{"compound": "Zn2AlBiO6", "space_group": "R3", "method": "DFT-PBEsol", "remark": "without LO-TO splitting", "highest optical phonon frequency at Γ [1/cm]": 601}
{"compound": "Cu2 Mg3 Ni1 Y6", "space_group": "Cmmm, #65", "system": "(010) biaxial strain, ε∥ = +1%, ε⊥ = 0", "method": "DFT-PBEsol", "electronic density of states near the Fermi level (within about 0.4 eV) [states/eV per atom]": 0.849, "total energy per atom referenced to zero strain [meV per atom]": 1.602, "half-trace of the in-plane stress tensor (compression negative) [GPa]": 1.125}
{"compound": "Ga3 In1 N4", "space_group": "Pmm2, #25", "system": "at 4 GPa", "method": "PBEsol on HSE06 bands+SOC", "directionally averaged electron mobility at room temperature [cm²/Vs]": 1927}
{"compound": "Cr2 Ge3 Sn1", "space_group": "Amm2, #38", "method": "DFT-r2SCAN", "mass density [g/cm³]": 8.168, "average nearest-neighbor distance [Å]": 2.591, "length of lattice vector a [Å]": 4.615, "cell parameter along the b axis [Å]": 4.634, "cell parameter along the c axis [Å]": 8.376, "mean interatomic distance between tin and its 14 nearest neighbouring atoms [Å]": 2.899}
{"compound": "Ag1 K1 Se1", "space_group": "Cmcm, #63", "method": "DFT-PBEsol", "formation energy per atom [eV atom⁻¹]": -0.62}
{"compound": "HfRhPdSn", "space_group": "F-43m", "method": "DFT-PBEsol", "formation energy per atom [eV atom⁻¹]": -0.74}
{"compound": "Ga2 Se3 Te1 Tl2", "space_group": "R3m, #160", "method": "SevenNet-l3i5+D3(BJ) (machine-learned potential)", "wavenumber of the lowest-lying optical phonon at the Brillouin zone centre (negative if imaginary) [1/cm]": 11.82}
{"compound": "MgHgO2", "space_group": "Pmmn", "method": "r2SCAN+rVV10", "remark": "doubtful: it includes the strain energy of another functional's geometry", "formation energy per atom [eV atom⁻¹]": -1.61}
{"compound": "Fe5Sn", "space_group": "Cmmm", "system": "on the lattice of Fe5Ge", "method": "DFT-PBEsol", "remark": "doubtful: it relaxed to a cell whose proportions differ from the given one's by over 8%; without LO-TO splitting", "highest optical phonon frequency at Γ [1/cm]": 398}
{"compound": "Mg2 O3 Zn1", "space_group": "Immm, #71", "method": "DFT-r2SCAN", "average high-frequency dielectric constant": 3.508, "polarization-averaged long-wavelength refractive index": 1.873}
{"compound": "AlPTeSe3", "space_group": "P1", "method": "OFR2", "electron band mass [m0]": 0.57}
{"compound": "Co2 Ge2 Zr1", "space_group": "I4/mmm, #139", "method": "HSE03", "remark": "without LO-TO splitting", "highest optical phonon frequency at Γ [1/cm]": 344}
{"compound": "HfAg5", "space_group": "P4/mmm", "method": "mBEEF", "mean atomic volume [Å³/atom]": 17.9}
{"compound": "Sr2Cr3As2O2", "space_group": "I-4m2", "system": "at 12 GPa", "method": "mBEEF", "net magnetization [μB per atom]": 0.34}
{"compound": "MgMoN2", "space_group": "P63/mmc", "system": "+2% biaxial strain in the (0001) plane", "method": "HSE12", "calculated Eg [eV]": 1.01}
{"compound": "A15 V3Sb", "method": "rSCAN", "electronic density of states near the Fermi level (within about 0.2 eV) [states/eV per atom]": 0.538}
{"compound": "Y3Ru2In", "space_group": "P4/mmm", "system": "-2% biaxial strain in the (110) plane", "method": "DFT-PBEsol", "mean atomic volume [Å³/atom]": 20.8}
{"compound": "wurtzite MgTe", "system": "(0001)-plane biaxial strain: +1.5%", "method": "DFT-HSE06", "calculated Eg [eV]": 3.12, "observed": "unstrained MgTe (β, wurtzite, P63mc): band gap 3.49 eV (direct)"}
{"compound": "Ni1 Ta2 Ti3", "space_group": "R-3m, #166", "method": "MACE-MPA-0 (machine-learned potential)", "elastic stiffness constant C44 [GPa]": 53.74, "ν_VRH": 0.324, "longitudinal acoustic velocity (polycrystalline average) [km/s]": 4.612, "polycrystalline shear wave velocity [km/s]": 2.355, "θD from the mean sound velocity [K]": 311.9}
{"compound": "As2 Ba1 Mg1 Sr1", "space_group": "Cm, #8", "method": "MN15-L", "hole effective mass (harmonic mean over directions) [m0]": 0.542}
{"compound": "Nb1 Sn2 Ta2", "space_group": "P4/mbm, #127", "method": "DFT-PBEsol", "mass density [g/cm³]": 11.89, "average nearest-neighbor distance [Å]": 2.769, "length of lattice vector a [Å]": 7.297, "cell parameter along the c axis [Å]": 3.631, "average of the 9 shortest interatomic distances from the Sn site [Å]": 2.827}
{"compound": "MgAl4As4Se", "space_group": "R3m", "method": "DFT (LDA)", "formation energy per atom [eV atom⁻¹]": -0.60}
{"compound": "I4 Rb2 Se1", "space_group": "I4/mmm, #139", "method": "SevenNet-0 (machine-learned potential)", "remark": "without LO-TO splitting", "highest optical phonon frequency at Γ [1/cm]": 146}
{"compound": "SrCa2N2", "space_group": "P-3m1", "method": "SevenNet-l3i5 (machine-learned potential)", "elastic stiffness constant C44 [GPa]": 40.43, "ν_VRH": 0.316, "longitudinal acoustic velocity (polycrystalline average) [km/s]": 5.383, "polycrystalline shear wave velocity [km/s]": 2.793, "θD from the mean sound velocity [K]": 349.7}